Computed values

- o-hafnia in Pca21, orthorhombic, F on the O site adjacent to Al on the Hf site, charge -1, spin 1/2, on the O site with 3 Hf at a mean 2.10 Å, about C1 symmetry, nucleus: Hf with 7 O at 2.06 to 2.27 Å, 3.46 Å from the atom with the most spin: HSE06 (remark: hardly checked against measurements for such a metal; this charge is never the stable one; the electron may be partly the host's own; the orbital term is left out, and may be large; the isotropic part lacks core polarization) isotropic ¹⁷⁷Hf hyperfine coupling a -9.34 MHz, axial ¹⁷⁷Hf hyperfine coupling b (A∥ = a + 2b) 1.77 MHz